First-principles data

Task: estimate the DFT-r2SCAN result for orthorhombic La4AuGeO (space group Cmcm).
Answer: Au-site Vzz 36.5 ×10²¹ V/m², ηQ(Au) 0.01, absolute value of the nuclear quadrupole coupling constant of gold 482 MHz and highest NQR transition frequency for Au 241 MHz

Task: estimate the r2SCAN+rVV10 with HSE06 band edges result for rhombohedral Bi2Te2S(0001) deposited on zircon-type GdVO4(100) (remark: 4f levels left out; this method missed its lab check).
Answer: conduction band offset of Bi2Te2S with respect to GdVO4 -1.18 eV